SG4 run on LaY4Au [P4/mmm] finished: electronic DOS in a window of about ±0.2 eV centered on the Fermi energy = 1.488 states/eV per atom